## bare (0001) face of ruthenium, NH3 adsorbed, simulation cell cross-section 1.01 nm²
r2SCAN+rVV10 results
shortest N–Ru distance between the molecule and the surface (N in the molecule, Ru in the surface): 2.20 Å
net Bader charge of the adsorbed molecule: 0.13 e